| crystal | space group | functional | result |
|---|---|---|---|
| BaRu2P2 | I4/mmm | optB86b-vdW | volumetric mass density 6.80 g cm⁻³; formation energy with respect to competing phases -215 meV per atom; DOS at EF 0.33 per eV per atom |
| CdInGaTe4 | I-4 | r2SCAN+rVV10 | volume 33.3 Å³ per atom |